Computed values

collision-limit rate theory on r2SCAN-D4//ωB97X-D3(BJ) gives the gas-phase oxidative addition NbHCp2 + SiH2Cl2 → NbH(SiH2Cl)Cp2Cl (remark: the same calculation in ωB97M-V missed its lab check on rates; no saddle was found, and the real rate may be far lower; needs a change of spin, so may be far slower; may be far slower at low pressure; an atom bridges the metal and another atom in the product) a common logarithm of an upper bound on the second-order rate constant in cm³/molecule/s (100 °C, singlet reaction path, infinite-pressure limit) of -9.6, a common logarithm of an upper bound on the second-order rate constant in cm³/molecule/s (200 °C, singlet reaction path, infinite-pressure limit) of -9.5, a common logarithm of an upper bound on the second-order rate constant in cm³/molecule/s (300 °C, singlet reaction path, infinite-pressure limit) of -9.5 and a common logarithm of an upper bound on the second-order rate constant in cm³/molecule/s (400 °C, singlet reaction path, infinite-pressure limit) of -9.5.
rev-vdW-DF2 predicts that the reaction Cu(dmap)2* → Cu(dmap)* + dmap* on Al/Cu-terminated η2-CuAl(001) (axes b < c < a) (dmap: 1-dimethylamino-2-propoxide) (remark: the saddle has no imaginary mode on a rigid slab; it probably has a faster way to split) has a Cu–O distance in the transition state, breaking bond of 3.07 angstrom, a net charge on the adsorbate at the saddle point (Bader partitioning) of -1.58 e and a zero-point energy contribution to the forward activation barrier of -0.06 eV.
ωB97M-V/SMD//B3LYP-D4 with no outer waters gives the aqueous conversion of [Cd(C3H4N2)2(H2O)4]²⁺ (octahedral, singlet, ligand bound by 2 ring N, protonated at ring N ×2) to [Cd(C3H4N2)2(H2O)5]²⁺ (pentagonal bipyramidal, singlet, ligand bound by 2 ring N, protonated at ring N ×2) (balanced by liquid water; ligand, in any protonation state: imidazole) (remark: not checked against measurements) a standard ΔG at 25 °C of 11.9 kJ/mol.
DD-r2SCAN + one-dimensional multiphonon theory with HSE06 coupling gives an Ag_{Sn} center in rutile SnO2 (total spin moment of 1 μB in the 0 charge state and 2 μB in the -1 charge state) (remark: from an extrapolated curve; other routes probably dominate; such values missed their lab check badly, and real capture can be far faster) a direct non-radiative multiphonon capture cross-section for holes at 300 K, defect initially in charge state -1 of 4.8e-21 cm².
ωB97M-V//r2SCAN+rVV10 with a CCSD(T) cluster correction predicts that the etch step (*O)SiF3 + HF(g) + NH3(g) → *OH + NH3(g) + SiF4(g) (HF breaking the last Si-O back bond, with NH3 as the proton's relay; once the site has reacted with 1 HF) on amorphous SiO2 with an OH coverage of 4.1 nm⁻² (site with one Si atom initially bonded to three F (1.56, 1.57, 1.57 Å) and one O (1.59 Å), 1.45 nm² surface cell) (remark: r2SCAN+rVV10 missed its lab check on barriers; a barrierless path may exist; a higher saddle may lie on the way; one patch of a glass that a learned potential made; one site of one small amorphous model; the saddle covers only a later part of the step; the surface is metastable, as it has a lower form) has an E(TS) − E(adsorbed state) of 0.50 eV and an apparent activation barrier relative to the separated reactants of -0.88 eV.
DD-PBE0 on HSE06 geometries gives a Ru_{i} center in GaN (charge +1, spin 1/2, about Cs symmetry, nucleus: Ga with 4 N at 1.94 to 1.95 Å, 4.12 Å from the atom with the most spin, mean of 2 alike) (remark: this charge is never the stable one) a ⁶⁹Ga quadrupole coupling constant of 10.0 MHz and a spin density integrated over the atom's Voronoi cell of 0.002 electrons.
DFT-HSE06 gives the Si_{Hf}–V_{O} complex in HfSiO4 (space group I41/amd) (charge -1, spin 1/2, about C1 symmetry, nucleus: Hf with 7 O at 2.06 to 2.32 Å, 3.92 Å from the atom with the most spin) (remark: the isotropic part lacks core polarization) a ¹⁷⁷Hf Fermi contact hyperfine interaction of 2.11 MHz and a ¹⁷⁷Hf anisotropic hyperfine parameter b (A∥ = a + 2b) of 0.76 MHz.
LAK with a full core hole on r2SCAN geometries predicts that an O atom (neighbours In at 2.11 Å (which has 6 O), In at 2.13 Å (5 O), In at 2.23 Å (5 O), In at 2.25 Å (6 O)) in amorphous In-Ga oxide (In:Ga = 2:1) (defect-free, quenched sample 5, 1 eV broadening, energy scale calibrated to ZnO's measured peak) (remark: not checked against measurements; a learned potential made the glass) has an absolute height of the 1st of 2 peaks in the oxygen K-edge absorption spectrum of 1.08 Mb and a σ_peak (O K-edge, 2nd of 2 peaks) of 0.70 Mb.